Calculated properties

## La3Pd2Sn4(010) surface (C2/m), 7.0 Å slab
HSE06 results
theoretical band gap: 0.00 eV

## ZrNi2Ge3 (I4/mmm)
rev-vdW-DF2 results
theoretical band gap: 0.00 eV

## Y2CoZn(110) surface (Fm-3m), 4.8 Å slab
r2SCAN results
theoretical band gap: 0.00 eV

## TlHCl2 (P2_1/m), isolated sheet, 2 layers thick
HSE06 results
theoretical band gap: 4.19 eV

## CuZn2Al(100) surface (Pmmn), 6.4 Å slab
HISS results
theoretical band gap: 0.00 eV

## Al3GaSb4 (P-43m)
GW (G0W0 from PBEsol) results
theoretical band gap: 0.98 eV

## ScPtAgZn, (110)-cut slab, ~9 Å thick, outermost Ag replaced by Au
PBEsol results
theoretical band gap: 0.00 eV

## Sr4RhAg(110) surface (C2/c), 14.3 Å slab
r²SCAN+D3(BJ)-ATM results
theoretical band gap: 0.00 eV

## Ga4AlP3As2(11-20) surface (R3m), 3.9 Å slab
PBEsol results
theoretical band gap: 1.73 eV

## La8Bi2AsP3Te2 (C2/m)
r2SCAN results
theoretical band gap: 0.00 eV

## Ti2Mo (I4/mmm), (001) surface, 9.4 Å film
LDA results
theoretical band gap: 0.00 eV

## LiIO3 (P6_3)
HSE06@PBE results
theoretical band gap: 4.64 eV
experiment: band gap = 4.37 eV (298 K)

## UO3 (P212121)
HISS results
theoretical band gap: 5.00 eV
experiment: UO3 (phase not stated): band gap = 2.3 eV

## TiIr3 (P63/mmc), (10-10) surface, 9.5 Å film
HSE06 results
theoretical band gap: 0.00 eV

## YScN2 (I4_1/amd)
HSEsol results
theoretical band gap: 0.93 eV

## SrCrMn2F8(100) surface (Cmmm), 10.5 Å slab
HSE06 results
remark: not the ground state
theoretical band gap: 2.29 eV

## K2CuVSe4 (Fddd), (100) surface, 4.2 Å film
HSE06 results
theoretical band gap: 1.38 eV

## Sr2CaAg6 (P6/mmm)
SCAN+rVV10 results
theoretical band gap: 0.00 eV

## LaIr2In2 (I4/mmm), (100) surface, 6.4 Å film
HSE06 results
theoretical band gap: 0.00 eV

## FrLiZnSe2 (I-4m2)
r2SCAN results
theoretical band gap: 2.28 eV

## Ni3Sn2Sb(110) surface (Cmcm), 11.8 Å slab
r²SCAN+rVV10 results
theoretical band gap: 0.00 eV

## Ir2Si(001) surface (Pnma), 3.8 Å slab
HSE06 results
remark: doubtful
theoretical band gap: 0.25 eV

## Pb3S2I2(001) surface (C2/m), 16.2 Å slab
WC results
theoretical band gap: 1.51 eV

## Zr2TiNi (P4mm)
AM05 results
theoretical band gap: 0.00 eV

## MgInBi(110) surface (F-43m), 9.9 Å slab
HSE06 results
theoretical band gap: 0.00 eV

## RhAu4 (I4/m)
HSEsol results
theoretical band gap: 0.00 eV

## Ag7AuGe2Sb (Cm)
r2SCAN results
theoretical band gap: 0.00 eV

## CsZnAs(11-20) surface (P-6m2), 8.4 Å slab
HISS+SOC results
theoretical band gap: 1.98 eV

## HfZrPd12In2 (I4/mmm)
HSE12 results
theoretical band gap: 0.00 eV

## MoZnInF6(11-20) surface (P312), 8.2 Å slab
r²SCAN+rVV10 results
theoretical band gap: 1.63 eV

## Ta4Nb3(0001) surface (R-3m), 19.8 Å slab
v2-sregTM results
theoretical band gap: 0.00 eV

## ε-Ti2N(110) surface, 3.5 Å slab
BEEF-vdW results
theoretical band gap: 0.00 eV